{"formula": "the aqueous conversion of [La(C6H4O2)(H2O)7]⁺ (capped square antiprismatic, singlet, ligand bound by 2 phenolic O) to [La(C6H4O2)(H2O)5]⁺ (capped octahedral, singlet, ligand bound by 2 phenolic O)", "case": "balanced by liquid water; ligand, in any protonation state: catecholate", "xc": "ωB97M-V/SMD//B3LYP-D4 with no outer waters", "remark": "not checked against measurements", "standard free energy change ΔG° at 25 °C [kJ/mol]": 0.5}
{"formula": "atomic carbon adsorbate layer on the Sc/Si-terminated ScSi(010) slab (bulk cell with c < a < b)", "case": "in-plane cell area 1.16 nm²", "xc": "rev-vdW-DF2", "remark": "the surface itself rearranges; lies above a mixture of thinner and denser layers in rev-vdW-DF2", "surface work function at 6.9 adsorbates/nm² [eV]": 3.74, "q_Bader per adsorbate (average, 6.9 nm⁻²) [e]": -2.22, "surface work function at 8.6 adsorbates/nm² [eV]": 3.44, "q_Bader per adsorbate (average, 8.6 nm⁻²) [e]": -2.30}
{"formula": "gas-phase dissociative ionization e⁻ + SeH(OtBu) → Se(OtBu) + H⁺ + 2 e⁻", "xc": "B2GP-PLYP-D3(BJ)//ωB97X-D3(BJ)", "remark": "not checked against measurements", "0 K thermochemical limit for the reaction [eV]": 16.40}
{"formula": "amorphous In-Ga-Zn-O (In:Ga:Zn = 4:2:3)", "case": "In atom (bonded to 5 O at 2.06 to 2.61 Å), sample 2, generated by quenching, no defect introduced", "xc": "r²SCAN with semicore states", "remark": "such values missed their lab check, which had only other elements; a learned potential made the glass; the sign means little, as η is near 1", "¹¹⁵In C_Q [MHz]": -166}
{"formula": "Ir(111) (clean surface)", "case": "adsorbed product of the step ZnEt* → Zn* + Et* (earlier: ZnEt2 dissociates at its bond to Et), θ = 0.98 nm⁻²", "xc": "r²SCAN on r²SCAN+rVV10 geometries", "remark": "the product may have lower forms", "WF after adsorption [eV]": 4.56}
{"formula": "a-InZnO (In:Zn = 1:3)", "case": "In atom (bonded to 6 O; 3.99 Å from the defect) at an O vacancy holding one H (charge +1; as H on metal; the missing O was bonded to 1 In and 3 Zn; nearest metals Zn at 2.0 Å, Zn at 2.0 Å, In at 2.4 Å, Zn at 2.4 Å and Zn at 3.2 Å)", "xc": "DFT-r2SCAN", "remark": "not checked against measurements; a learned potential made the glass; without the cell's charged background, about 0.2 eV higher per unit of positive charge; with the core hole its sign may differ", "initial-state In 1s core-level binding energy shift relative to the In average in the defect-free film [eV]": -0.16, "initial-state ΔBE(In 1s) vs. the same atom without the defect [eV]": -0.02}
{"formula": "gaseous Ti(GeH3)Cl3", "case": "name: trichloro(germyl)titanium", "xc": "ωB97X-D3(BJ)", "distance between Ti and Ge [angstrom]": 2.540, "Ti–Cl interatomic distance (central atom to ligand) [angstrom]": 2.167, "angle subtended at Ti by two Cl atoms [°]": 118, "Cl–Ti–Ge angle [°]": 98}
{"formula": "interstitial Zr in amorphous WN", "case": "largest interstitial voids as initial sites, relaxed, arithmetic mean over sites", "xc": "DFT-r2SCAN", "remark": "not checked against measurements; a learned potential made the glass", "E_sol (ref. bulk Zr) [eV]": -2.50}
{"formula": "a parallel bilayer of MoS2 in AbA BcB stacking", "case": "sites lettered from the bottom, anions in capitals", "xc": "rev-vdW-DF2 with spin-orbit coupling", "remark": "not checked against measurements", "calculated E_gap [eV]": 1.24}
{"formula": "amorphous In-Ga-Zn oxide (In:Ga:Zn = 1:2:1)", "case": "O atom (bonded to 1 In, 1 Ga and 1 Zn; 2.76 Å from the defect) at an O vacancy holding two H (charge +2; as one H on metal and a hydroxyl; the missing O was bonded to 2 In, 1 Ga and 1 Zn; nearest metals Zn at 2.0 Å, Ga at 2.1 Å, In at 2.5 Å, In at 2.9 Å and Ga at 3.2 Å)", "xc": "DFT-r2SCAN", "remark": "such values missed their lab check; a learned potential made the glass", "¹⁷O QCC (C_Q) [MHz]": 4.31, "quadrupolar asymmetry": 0.45}
{"formula": "vanadium aluminum carbide", "sg": "P63/mmc", "case": "vacancy-mediated Co diffusion, occupying the Al lattice site, associated with a missing Al atom", "xc": "optB86b-vdW on r²SCAN geometries", "remark": "the same calculation in r2SCAN missed its lab check", "activation energy of diffusion at a fixed vacancy concentration [eV]": 0.89}
{"formula": "selenium-substituted Zn0.67Mg0.33O in the wurtzite structure at an anion-site concentration of 8.33%", "case": "zero stress, one Zn32Mg16O44Se4 special quasirandom structure (SQS), single-domain", "xc": "DFT-r2SCAN", "remark": "not checked against measurements", "piezoelectric modulus e33 [C/m²]": 1.32, "piezoelectric modulus e31 [C/m²]": -0.55, "piezoelectric modulus e15 [C/m²]": -0.43, "piezoelectric stress constant e31,f of a clamped thin film [C/m²]": -1.21}
{"formula": "the gas-phase dissociative ionization e⁻ + PGMEA → CH3OCH2CH(O)CH3 + CH3CO⁺ + 2 e⁻", "case": "parent molecule: 1-methoxy-2-propyl acetate", "xc": "PBE0-D3(BJ)//ωB97X-D3(BJ)", "0 K thermochemical limit for the reaction [eV]": 11.18}
{"formula": "amorphous HfO2 sandwiched between TiN(111) electrodes with 5.2 additional O atoms/nm²", "case": "Ti atom (bonded to 3 N at 2.04 to 2.06 Å and 3 O at 2.13 to 2.34 Å; in the electrode's outer plane) in a stack", "xc": "r²SCAN ΔSCF", "remark": "atoms' shifts narrowly missed their lab check; one small model of the interface; the stack has a lower, rebuilt form", "Ti 2p3/2 core-level binding energy referenced to EF and calibrated against one experimental peak [eV]": 455.05, "Ti 2p core-level shift relative to the mean binding energy inside the electrode [eV]": -0.15}
{"formula": "low-density a-InGaZnO4 model with ρ = 5.24 g·cm⁻³", "case": "In atom (neighbours O at 2.02, 2.06, 2.14, 2.18 and 2.31 Å; nearest metal Ga at 3.02 Å; 4.73 Å from the defect) at an O vacancy (charge +1; the missing O was bonded to 2 Ga and 1 Zn; nearest metals Ga at 1.8 Å, Zn at 2.1 Å, Ga at 2.7 Å, Zn at 3.1 Å and Zn at 3.6 Å)", "xc": "DFT-r2SCAN", "remark": "not checked against measurements; a learned potential made the glass; this method's Ga and In couplings were 30 to 70% too small in two measured radicals; the isotropic part lacks core polarization; this form is never the stable one in HSE06", "¹¹⁵In isotropic hyperfine coupling constant [MHz]": 49.3, "principal value of A(¹¹⁵In) with the smallest magnitude [MHz]": 47.1, "principal value of A(¹¹⁵In) with the second-largest magnitude [MHz]": 48.0, "principal hyperfine parameter Aii of ¹¹⁵In (largest in magnitude) [MHz]": 52.7}
{"formula": "B_Al in Al3Ti(110) (Al-terminated, top-plane site)", "xc": "BEEF-vdW on rescaled rev-vdW-DF2 geometries", "remark": "the same calculation in rev-vdW-DF2 missed its lab check on pure metals", "reaction energy of B-for-Al substitution by BH3 gas, with 3/2 H2(g) and solid Al as by-products [eV]": 0.52, "segregation energy E_seg with respect to the same type of site at a depth of 5.4 Å (negative if this site is favoured) [eV]": -0.62}
{"formula": "amorphous Al2O3 with 7.2 OH per nm², carrying the product of O-H* + WF6 → O-WF5* + HF", "case": "H2 adsorbed, 1.11 nm² cell", "xc": "optB88-vdW//r²SCAN+rVV10", "remark": "not checked against measurements; one patch of a glass that a learned potential made; the precursor's own reaction is doubtful; the slab has a lower form", "E_ads of the molecule (negative = bound) [eV]": -0.16}
{"formula": "F solute atom at the Σ3 (111) symmetric tilt grain boundary about [1-10] in fcc Cu", "case": "energetically preferred interstitial position, 0.66 nm² of boundary area per solute atom", "xc": "DFT-r2SCAN", "remark": "this method missed its lab check", "segregation energy from substitutional solution in bulk copper (negative when the solute is bound) [eV]": 0.82}
{"formula": "breaking of the Si-Si dimer bond of SiH-Si by OH⁻ in aqueous solution (silicon modeled as a nine-atom Si(100) cage, terminated with H)", "case": "explicit solvation by 3 further H2O, 1 mol dm⁻³ etchant, by an associative mechanism", "xc": "ωB97M-V/SMD//B3LYP-D4", "remark": "this method missed its lab check; the change with temperature is unreliable", "overall free-energy barrier ΔG‡ (80 °C, largest climb from the reactants or any earlier minimum) [kJ/mol]": 59.3, "log10 k (Eyring, per bond, k in s⁻¹, 80 °C, 1 M etchant)": 4.1}
{"formula": "solid Ga2(C11H24Te2)Cl6 (C11H24Te2 has SMILES CC(C)(C)[Te]CCC[Te]C(C)(C)C)", "case": "crystalline molecular solid, P-1 symmetry, primitive-cell Z = 2", "xc": "r²SCAN-D4//rev-vdW-DF2", "remark": "the same calculation in rev-vdW-DF2 missed its lab check on differences between like compounds", "ΔE_sub (static, no vibrations) [kJ/mol]": 182.7, "molar sublimation enthalpy Δ_subH_m(298 K) [kJ/mol]": 177.2, "D4 vdW part of the vibrationless sublimation energy [kJ/mol]": 92.3}
{"formula": "antipolar Pbca phase of HfO2 with 6.25% cation-site Al and 3.12% anion-site F substitution", "case": "stress-free, Hf30Al2O62F2 SQS supercell, one configuration", "xc": "DFT-PBEsol", "remark": "not checked against measurements", "energy relative to the polar o-phase (Pca2_1) [meV per formula unit]": -1.3}
{"formula": "Br-adsorbed Au(100) (θ = 8.9 Br/nm², initially adsorbate-free surface)", "case": "removal of one surface atom as AuBr(g), surface area of 1.34 nm² per cell", "xc": "RPBE//r²SCAN+rVV10", "remark": "not checked against measurements; a rebuilt layer, which a real surface needn't reach; an upper bound", "minimum removal energy over the sites sampled, any ligands coming from the surface [eV]": 0.83}
{"formula": "wurtzite gallium nitride", "case": "Li incorporated on the Ga sublattice, charge 0, spin 1, about Cs symmetry, nucleus: Ga with 4 N at 1.92 to 1.94 Å, 1.94 Å from the atom with the most spin, mean of 3 alike", "xc": "DFT-HSE06", "⁶⁹Ga quadrupole coupling constant [MHz]": 13.3, "η_EFG": 0.44, "Voronoi spin population of the atom [electrons]": -0.005, "s-projected spin magnetization within the atom's PAW sphere [electrons]": -0.006, "PAW-sphere p spin population of the atom [electrons]": -0.010, "Nd↑ − Nd↓ in the atom's PAW sphere [electrons]": 0.010}
{"formula": "atomic I adsorbed on Al-terminated θ-CuAl2(001) precovered with 10.9 Al per nm²", "case": "in-plane cell area 1.46 nm²", "xc": "rev-vdW-DF2", "net charge of the adsorbed species by Bader analysis [e]": -0.71, "adsorption-induced work function change [eV]": -0.01, "largest harmonic frequency of the adsorbed species [cm⁻¹]": 110}